Simulation summary

orthorhombic Ti4Pt3NiGe4 (Amm2), antimony dopant on a germanium site (next to 4 Pt), 1 of 8 replaced
functional: DFT (r2SCAN)
calculated widest gap in the density of states around EF: 0.770 eV
calculated highest occupied to lowest unoccupied eigenvalue gap: 0.000 eV